DFT results

Formula  Symmetry  Method  Result
Sc$_5$Ge$_2$Bi$_2$  Cmce, orthorhombic  r²SCAN  G 44 GPa; Young modulus 110 GPa
Cu$_4$Zr$_3$Si$_4$  Immm, orthorhombic  phonons alone in r²SCAN, at 300 K  electron mean free path λ at room temperature (r2SCAN) 4.6 nm
lanthanum oxybromide (LaOBr)  P4/nmm, tetragonal  r²SCAN  bulk modulus 42 GPa
ThCr2Si2-type Ni$_2$PrAs$_2$  -  r²SCAN  G 55 GPa; Young modulus 141 GPa